First-principles data

When the surface reaction Ta(CH3O)3(NH)(ads) + H(ads) → Ta(CH3O)2(NH)(ads) + CH3OH(ads) on N-terminated ε-TaN(10-11) is calculated with optB88-vdW//rev-vdW-DF2 (remark: the same calculation in rev-vdW-DF2 missed its lab check; a lower path, on which other bonds change too, may exist; only an estimate, as no saddle converged), the transition-state energy relative to the separately adsorbed reactants is 2.25 eV.
We ran HSE on O vacancy with added N near the amorphous Al2O3/amorphous InGaZn4O7 interface (1.0 Å deep in a-InGaZn4O7, measured from interface 1) (remark: one site in one model; a lower structure may be missing; a nearby site is lower; a lower state of another sort isn't counted; includes a wider rearrangement of the stack; an unsure charge correction; not checked against measurements) and found that its energy released on binding a free N atom, with the Fermi level at the valence-band maximum of amorphous InGaZn4O7 is 5.33 eV.
When the reaction Ti(CH3)Cl3* → Ti(CH2)Cl3* + H* on Si-terminated C54-TiSi2(111) precovered with 5.9 I per nm² (1.36 nm² cell) is calculated with optB88-vdW//rev-vdW-DF2 (remark: the same calculation in rev-vdW-DF2 missed its lab check on clean surfaces' barriers; the layer has a lower arrangement that the search missed; the surface itself rearranges; it binds differently on the clean surface), the coverage-induced shift of the transition-state energy from its clean-surface value, both relative to the gas phase is 1.37 eV.
When an In atom (neighbours O at 2.07, 2.12, 2.15 and 2.23 Å; nearest metal Ga at 2.98 Å; 2.04 Å from the defect) with the most spin in its sphere at an O vacancy with one H 2.3 Å away (charge 0; as H on metal; the missing O was bonded to 3 In and 1 Zn; the metals nearest to the vacant site are In at 1.9 Å, In at 2.0 Å, In at 2.7 Å, Zn at 2.7 Å and In at 3.4 Å) in amorphous oxide with a metal composition of In:Ga:Zn = 5:1:3 is calculated with r²SCAN (remark: not checked against measurements; a learned potential made the glass; the structure isn't a minimum in HSE06; this method's Ga and In couplings were 30 to 70% too small in two measured radicals; the isotropic part lacks core polarization; this form is never the stable one in HSE06), the isotropic hyperfine constant A_iso of ¹¹⁵In is 1529 MHz, the smallest-magnitude eigenvalue of the In-115 hyperfine matrix is 1464 MHz, the ¹¹⁵In hyperfine coupling tensor principal component (intermediate in magnitude) is 1467 MHz and the A_max(¹¹⁵In) (hyperfine principal value of largest magnitude) is 1657 MHz.
We ran DFT-LDA on polar orthorhombic (Pca21) HfO2 with Al on 12.5% of the cation sites and Mo on 6.25% of the cation sites (stress-free, one quasi-random Hf26Al4Mo2O64 cell, uniform polarization reversal through the tetragonal structure) (remark: the same calculation in r2SCAN+rVV10 missed its lab check; the tetragonal structure is distorted; real films switch at far lower fields) and found that its intrinsic coercive field from the maximum slope of the switching path, forward is 12.0 MV/cm and its Ec (intrinsic, max. path slope, backward) is 17.7 MV/cm.
When interstitial H in amorphous In-Si oxide (In:Si = 5:1) (155-atom sample no. 6) is calculated with HSE06 (relaxed in HSE06) (remark: a learned potential made the glass; not checked against measurements; the RPA puts such levels lower in energy), the charge transition level ε(+1/-1) below the CBM using the lowest-energy site of each charge state (-1 state restricted to the hydride) is -1.09 eV and the (+1/-1) charge transition level below the conduction band minimum, between the most stable site of each charge state is -0.52 eV.
We ran r²SCAN on an ordered substitutional alloy with P occupying 1/16 of the W sites in W in Im-3m (neutral W15P supercell, space group Pm-3m, uniaxial tension along [100], transverse stresses relaxed) (remark: not checked against measurements; earlier instabilities weren't tested) and found that its ideal tensile strength σ_ideal at the first Cauchy stress maximum is 25.8 GPa, its critical engineering strain εc at peak tensile stress is 13.9 % and its solute-induced relative change in the host's ideal strength in tension is -20.1 %.
When rutile TiO2 with 4 interstitial H and 1 Ti vacancy in 16 formula units (lowest-energy configuration found, relaxed to zero stress, space group P1, ideal rutile axes with a ≤ b, single domain at 0 K and constant strain) is calculated with GGA-PBEsol (remark: the same calculation in r2SCAN+rVV10 missed its lab check; the rutile cell can't hold a distortion that may lower it; the cell is polar, so this may be a frozen ferroelectric's response; undoped rutile TiO2 comes out much too soft), the effective dielectric constant along the c axis over a ±1 MV/cm field range is 257, the field-induced polarization at 1 MV/cm along c (stiffer field polarity) is 20.08 μC/cm², the electrostatic energy density stored under a c-axis field of 1 MV/cm in the stiffer sense is 7.73 J/cm³, the ΔPc at 1 MV/cm (E ∥ c, softer sense) is 25.33 μC/cm² and the U_stored (E = 1 MV/cm, E ∥ c, softer polarity) is 9.72 J/cm³.
When an In atom (bonded to 5 O and 1 H; to 5 O without the defect; 2.02 Å from the defect) at an O vacancy holding one H (charge -1; as H on metal; the missing O was bonded to 3 In; nearest metals In at 1.7 Å, In at 2.0 Å, In at 2.3 Å, In at 2.9 Å and Zn at 3.4 Å) in indium zinc oxide (amorphous, 5 In per 1 Zn) is calculated with HSE06 on r²SCAN geometries (remark: such values missed their lab check, which had only other elements; a learned potential made the glass; the structure isn't a minimum in HSE06; it may ionize in a larger cell; metals trap two of the electrons, and in HSE06 such forms are almost never as stable as charge +1), the QCC C_Q for In-115 is -142 MHz.
When the band of the wag of CH2 bonded to C and three Mo (one mode per cell) at the reacting site after the step ZnEt2 → ZnEt* + Et* on Mo(110) with no preadsorbed species (A_cell = 1.1 nm²) is calculated with GGA-PBEsol (remark: not checked against measurements; the product may have lower forms), the IIR per cell (E ⊥ surface) is 1.0 km/mol.
We ran ωB97X-D3(BJ) on gaseous NiMe2(tmeda) (name: dimethyl(tetramethylethylenediamine)nickel) and found that its Ni partial atomic charge (Hirshfeld) is 0.01 e, its Hirshfeld fragment charge per coordinated methyl group is -0.23 e and its Hirshfeld charge on the tetramethylethylenediamine ligand is 0.44 e.
We ran r²SCAN-D4//ωB97X-D3(BJ) on the gas-phase dissociative electron attachment e⁻ + MgCp2(NH3) → MgCp(NH3)⁻ (as loosely held pieces) + Cp (remark: not checked against measurements) and found that its 0 K thermochemical limit for the reaction is 2.69 eV.
When an O atom (bonded to 1 In, 2 Ga and 1 Zn; 3.70 Å from the defect) at an O vacancy holding one H (charge +1; as H on metal; the missing O was bonded to 2 Ga and 1 Zn; nearest metals Ga at 1.6 Å, Zn at 2.6 Å, Ga at 2.7 Å, Ga at 2.9 Å and Ga at 3.1 Å) in amorphous oxide with a metal composition of In:Ga:Zn = 1:2:1 is calculated with r²SCAN (remark: such values missed their lab check; a learned potential made the glass), the NQCC C_Q for ¹⁷O is 1.15 MHz and the asymmetry parameter η of the electric field gradient tensor is 0.50.
When the formation of SiH3(NH2) and Si(OH)2(OOH)(CH2SiH3) from H2O2 and Si(OH)2(NHSiH3)(CH2SiH3) in aqueous solution (1 M in pure H2O, no dissociation, no explicit solvent waters) is calculated with ωB97M-V/SMD//B3LYP-D4 (remark: checked against only a few measurements), the free-energy change ΔG from reactants to products at 25 °C is -15.9 kJ/mol and the ΔE_elec of reaction is -11.8 kJ/mol.
We ran RPBE on rescaled r²SCAN geometries on interstitial O in V2N in P-31m (another low site, O takes a site of N and pushes that atom out, O next to 6 V and 1 N, host N displaced off the lattice sites, 0.17 Å from the nearest ideal N site) (remark: not checked against measurements) and found that its relative energy E_rel with respect to the site most favoured by r2SCAN (O with 6 V and 2 N neighbours, no zero-point correction) is 0.08 eV.
We ran rev-vdW-DF2 on C2H4 adsorbed on Al/Cu-terminated θ-CuAl2(101) and found that its vibrational zero-point energy change accompanying adsorption is 0.01 eV, its net adsorbate charge (Bader partitioning of the electron density) is -1.27 e, its adsorption-induced work function change at a coverage of one adsorbate per 1.41 nm² is -0.06 eV and its highest-frequency harmonic mode of the adsorbate is 2957 cm-1.
We ran optB86b-vdW on the AbbA CbbC-stacked GaSe-type In2SSe bilayer, upper layer S-In-In-Se and lower layer Se-In-In-S from the bottom (stacking listed bottom to top, anions in uppercase) (remark: not checked against measurements; sensitive to the choice of valence shells) and found that its energy vs. the AbbA BaaB stacking is -3.92 meV per unit cell and its perpendicular distance between facing atomic planes of neighbouring layers is 2.846 angstrom.
We ran RPBE on a titanium adatom on iron (100) (remark: the same calculation in r2SCAN+rVV10 missed its lab check on metal adatoms; functionals disagree on its spin) and found that its adsorption energy relative to the free atom (negative = bound) is -4.828 eV.
We ran r²SCAN on r²SCAN+rVV10 geometries on an O atom (in ClCrO2; bonded to Cr; accepting an H bond from O; one of 2 alike) of the adsorbed product of the step O-H* + CrO2Cl2 → O-CrO2Cl* + HCl on α-cristobalite SiO2(101) slab with single (Q3) silanols at a coverage of 4.9 nm⁻² (coverage 0.61 × 10¹⁴ cm⁻²) (remark: the product may have lower forms) and found that its initial-state Bader charge of O (no core hole) is -0.69 e and its difference between the highest and lowest initial-state O 1s shifts of like atoms is 0.20 eV.
We ran r²SCAN on the 14 O atoms (those within 4 Å of the defect) at interstitial H (charge -1; as H on metal; nearest metals Zn at 1.6 Å, Ga at 1.9 Å, Ga at 2.9 Å, Ga at 2.9 Å and Ga at 3.0 Å) in amorphous Ga-Zn oxide (Ga:Zn = 2:1) (remark: not checked against measurements; a learned potential made the glass; usually not the lowest form at this charge; without the cell's charged background, about 0.2 eV higher per unit of positive charge) and found that its mean O 1s binding energy shift in the initial-state approximation, relative to the same atoms without the defect is -0.25 eV.
When interstitial Mg in HfN in Fm-3m is calculated with RPBE on r²SCAN geometries (remark: not checked against measurements), the heat of solution of Mg from bulk magnesium is 9.52 eV.
We ran r²SCAN molecular dynamics on the recoil ejection of Cl from the surface of clean Al(110) surface after addition of 2.2 Cl/nm² (single trajectory, topmost Cl bonded to 1 surface Al atom and given 5.266 eV of kinetic energy along the outward normal, 0.90 nm² supercell, T = 0 K) and found that its maximum attractive force on the departing Cl atom is 2.24 eV/Å, its upward displacement of the Cl atom at maximum force is 0.61 angstrom, its polar emission angle as the Cl comes clear of the surface is 1 degrees, its parallel kinetic energy E∥ of Cl on clearing the surface is 0.00 eV, its total kinetic energy of the slab atoms at the moment the Cl comes clear is 0.06 eV and its max. displacement in the slab as the Cl gets clear is 0.94 angstrom.
When amorphous Ta2O5 bearing 4.7 OH per nm², with adsorbed MoO2Cl2 (adsorbed as the whole molecule, 0.79 per square nanometre) is calculated with rev-vdW-DF2//r²SCAN+rVV10 (remark: not checked against measurements; distant slab atoms move, so it may depend on the cell's size; one small patch, and a learned potential made the glass; the surface is metastable, as it has a lower form), the adsorbate binding energy Eb (more negative = stronger binding) is -1.29 eV.
We ran detailed balance with unit sticking on r²SCAN+rVV10//rev-vdW-DF2 on the Al(acac)(CH3)2/Pt(111) adsorption complex (acac: acetylacetonate) (remark: the same calculation in rev-vdW-DF2 missed its lab check on binding energies; a bond is so stretched that an adsorbate may be little more than its pieces; some starts fell apart, so it may be short-lived) and found that its log10(k_des/s⁻¹) at 200 °C is -4.3, its log10(k_des/s⁻¹) at 300 °C is 0.0 and its log10(k_des/s⁻¹) at 400 °C is 2.9.
We ran HSE06 on r²SCAN+rVV10 geometries on wurtzite AlN with 4.17% Ga and 4.17% Y on the cation sublattice (unstressed, one Al44Ga2Y2N48 SQS, +P to −P along the lowest unconstrained path located, 48 f.u. switched) (remark: not checked against measurements) and found that its energy barrier for polarization reversal is 82.6 meV per formula unit.
We ran r²SCAN-D4//ωB97X-D3(BJ) on the vapor-phase ligand redistribution PtCl2(CO)2 + Al(N(CH3)2)3 → Pt(N(CH3)2)Cl(CO)2 + Al(N(CH3)2)2Cl (remark: not checked against measurements) and found that its ΔH_rxn at 298 K is -3.4 kJ/mol.
We ran HSE06 on r²SCAN+rVV10 geometries on polar orthorhombic (Pca21) ZrO2 (εxx = εyy = 0% referred to the polar phase's (011) plane, this phase's own lowest-energy orientation) (remark: not checked against measurements) and found that its calculated E_gap is 5.52 eV.
We ran ωB97M-V/SMD//B3LYP-D4 on the aqueous cleavage of the Si-N bond of the silicon oxynitride cluster model Si(OSiH3)3-NHSiH3 by HF2⁻ with NH4⁺ (3 more waters included explicitly, 1 mol dm⁻³ etchant with its components already associated, proceeds associatively) (remark: this method missed its lab check; ωB97M-V's Si-N barriers are far below those from measured etch rates) and found that its Gibbs energy of activation at 25 °C taken as the largest increase from the reactants or any preceding minimum is 51.8 kJ/mol and its log10 of the pseudo-first-order Eyring rate constant per bond in s⁻¹ at 25 °C and 1 mol/L preassociated etchant is 3.7.
We ran G0W0@ωB97X-D3(BJ)//ωB97X-D3(BJ) on gaseous Cu(dmae)2 (name: bis(2-dimethylaminoethoxo)copper) (remark: not checked against measurements) and found that its vertical ionization energy from occupied level 7 (counted from the HOMO, degenerate levels as one) is 9.8 eV, its vertical ionization energy from occupied level 8 (counted from the HOMO, degenerate levels as one) is 9.8 eV, its vertical ionization energy from occupied level 9 (counted from the HOMO, degenerate levels as one) is 10.0 eV, its vertical ionization energy from occupied level 10 (counted from the HOMO, degenerate levels as one) is 10.2 eV, its vertical ionization energy from occupied level 11 (counted from the HOMO, degenerate levels as one) is 10.5 eV and its vertical ionization energy from occupied level 12 (counted from the HOMO, degenerate levels as one) is 10.8 eV.
When aqueous [Ba(C6H5O2)(H2O)8]⁺ (capped square antiprismatic, singlet, ligand bound by 1 phenolic O, protonated at phenolic O; ligand, in any protonation state: catecholate) is calculated with B3LYP-D4/C-PCM with no outer waters, the highest harmonic vibrational frequency is 3849 cm-1.
When oxygen interstitial close to the amorphous HfO2/amorphous In3GaZn2O8 interface (1.0 Å into the amorphous HfO2 from interface 1, bonded to 2 Hf + 1 O + 1 Zn at charge +2, bonded to 1 Hf + 1 In + 1 Zn at charge -2, Fermi level at the VBM of amorphous In3GaZn2O8, against O2 molecules) is calculated with HSE (remark: one site in one model; includes a wider rearrangement of the stack; the defect moves or rebonds away from this site; not converged with the cell's size; not checked against measurements), the formation energy (q = +2) is -0.63 eV.
When vacancy-compensated Be-doped Pca2₁ HfO2, Be on 3.12% of cation sites and vacancies on 1.56% of O sites (epitaxial constraint: polar phase (111), biaxial strain +2%, orientation of lowest energy for this phase, 1 SQS, Hf31BeO63) is calculated with r²SCAN (remark: not checked against measurements), the energy referenced to the polar Pca21 film is 0.2 meV per formula unit.